First-principles data

r²SCAN gives boron substituted on an Si site at the coincidence interface of tetragonal MoSi$_{2}$(110) with titanium(0001) (one impurity atom per 0.71 nm², near-coincidence match of 4:9 surface cells, in-plane rotation 0.1°, misfit accommodated by straining the titanium 2.8% and 2.5%) (remark: not checked against measurements; an idealized interface, with no sites tried inside the Ti; a lower structure may exist; a lower, rearranged form isn't counted; the solute relaxes over 1 Å off that site) a ΔE$_{seg}$ for the lowest-energy segregation site, bulk MoSi$_{2}$ substitutional reference (negative = attractive) of -1.10 eV.
GGA-PBEsol gives substitutional Co on Si sites at the MoSi$_{2}$(110)/TiN(111) interface (tetragonal MoSi$_{2}$, Ti-terminated TiN) (0.71 nm² of interface per solute atom, surface cell ratio 4:9, relative rotation 0.1°, residual TiN strain 0.9% / 0.6%) (remark: not checked against measurements; an idealized interface, with no sites tried inside the TiN) a ΔE$_{seg}$ for the lowest-energy segregation site, bulk MoSi$_{2}$ substitutional reference (negative = attractive) of -1.09 eV.
r²SCAN gives substitutional B on a Si site at the tetragonal MoSi$_{2}$(110)/bcc Ta(110) coincidence interface (solute at the most open Si position (substitutional), 1.06 nm² per solute, 3:7 matched surface cells, 24.7° in-plane twist, 1.4% and -3.1% strain on Ta) (remark: not checked against measurements; an idealized interface, with no sites tried inside the Ta) a solute segregation energy, referenced to a substitutional site in bulk MoSi$_{2}$ (negative values favour segregation) of -0.10 eV.
r²SCAN predicts that the Ru_Si substitutional defect at the (103) symmetric [010]-tilt grain boundary in C11b MoSi$_{2}$ (solute coverage of one atom per 0.99 nm²) (remark: not checked against measurements; may not be fully relaxed; the solute relaxes over 1 Å off that site) has a ΔE$_{seg}$ for the lowest-energy segregation site, bulk MoSi$_{2}$ substitutional reference (negative = attractive) of -2.38 eV.
r²SCAN gives Cu substituting for Mo at the coincidence interface of tetragonal MoSi2(110) with Ta-terminated WC-type TaN(0001) (substituting on the most compressed Mo site, one solute atom per 0.71 nm², matched at 4:9 surface cells, rotated by 0.1°, TaN strained by 2.8% and 2.5%) (remark: not checked against measurements; an idealized interface, with no sites tried inside the TaN) a solute segregation energy, referenced to a substitutional site in bulk MoSi$_{2}$ (negative values favour segregation) of 0.03 eV.
r²SCAN gives tetragonal MoSi$_{2}$(110)/β-Si$_{3}$N$_{4}$(0001) coincidence interface with Ti substituting for Si (solute substitution for Si at a distance of 0.3 Å from the interface plane, one solute per 0.53 nm², 3:1 surface-cell coincidence, 29.9° rotation, strain on Si$_{3}$N$_{4}$ 3.1% and 2.8%) (remark: not checked against measurements; an idealized interface, with no sites tried inside the Si3N4) a solute segregation energy, referenced to a substitutional site in bulk MoSi$_{2}$ (negative values favour segregation) of -1.36 eV.
RPBE gives sulfur substituted on an Si site at the coincidence interface of tetragonal MoSi$_{2}$(110) with ruthenium(0001) (one impurity atom per 1.24 nm², near-coincidence match of 7:19 surface cells, in-plane rotation 4.2°, misfit accommodated by straining the ruthenium 1.6% and 1.3%) (remark: not checked against measurements; an idealized interface, with no sites tried inside the Ru) a ΔE$_{seg}$ for the lowest-energy segregation site, bulk MoSi$_{2}$ substitutional reference (negative = attractive) of -1.10 eV.
RPBE gives tetragonal MoSi$_{2}$(110) ∥ 3C-SiC(111) (Si-terminated) coincidence interface with Mn on an Si site (0.71 nm² of interface per solute atom, surface cell ratio 4:9, relative rotation 0.1°, residual SiC strain -2% / -2.3%) (remark: not checked against measurements; an idealized interface, with no sites tried inside the SiC) a ΔE$_{seg}$ for the lowest-energy segregation site, bulk MoSi$_{2}$ substitutional reference (negative = attractive) of -1.07 eV.